Simulation summary

Q: What does r²SCAN molecular dynamics give for a recoiling B atom in BN [F-43m] (bonded to 4 N, 184-atom cell at 0 K, kicked along [-1 0.15 0.55], 46° from pointing at a bonded neighbour, on a line that passes 0.7 Å from the N atom 2.9 Å ahead)?
A: The peak displacement of the struck atom (11.9 eV recoil) is 1.29 angstrom, the peak displacement of the struck atom (14.3 eV recoil) is 1.50 angstrom, the peak displacement of the struck atom (17.2 eV recoil) is 1.69 angstrom, the peak displacement of the struck atom (20.6 eV recoil) is 1.83 angstrom, the peak displacement of the struck atom (24.8 eV recoil) is 1.94 angstrom and the peak displacement of the struck atom (29.7 eV recoil) is 2.03 angstrom.

Q: What does r²SCAN molecular dynamics give for a recoiling Te atom in Sb2Te3 (tetradymite structure, bonded to 6 Sb, 140-atom cell at 0 K, at r2SCAN+rVV10's lattice, kicked along [0.61 -1 0.39 -0.08], 37° from pointing at a bonded neighbour, on a line that passes 1.6 Å from the Te atom 4.0 Å ahead)?
A: The peak displacement of the struck atom (6.91 eV recoil) is 1.95 angstrom, the peak displacement of the struck atom (9.95 eV recoil) is 2.56 angstrom, the peak displacement of the struck atom (11.9 eV recoil) is 2.89 angstrom, the peak displacement of the struck atom (14.3 eV recoil) is 3.29 angstrom, the peak displacement of the struck atom (17.2 eV recoil) is 3.81 angstrom and the peak displacement of the struck atom (18.8 eV recoil) is 3.99 angstrom.

Q: What does r²SCAN molecular dynamics give for a recoiling N atom in Si3N4 (β-Si3N4 structure, on a threefold axis, bonded to 3 Si, 182-atom cell at 0 K, kicked about 3° off [10-10], 6° from pointing at a bonded neighbour, on a line that passes 0.2 Å from the Si atom 1.7 Å ahead)?
A: The peak displacement of the struck atom (35.7 eV recoil) is 1.34 angstrom, the peak displacement of the struck atom (42.8 eV recoil) is 1.47 angstrom, the peak displacement of the struck atom (46.9 eV recoil) is 2.43 angstrom and the peak displacement of the struck atom (51.4 eV recoil) is 2.26 angstrom.

Q: What does r²SCAN molecular dynamics give for the oxygen recoil atom in IGZO (InGaZnO4) (layered, Ga/Zn ordering, b < a < c, PKA with 2 Ga and 2 Zn nearest neighbours, 182 atoms at 0 K, fired in the [0.39 -1 -0.17] direction, 62° from the closest bond, track passing 0.5 Å from the O atom 4.2 Å ahead) (remark: may be off, as a trajectory didn't conserve energy well)?
A: The peak displacement of the struck atom (14.3 eV recoil) is 4.03 angstrom.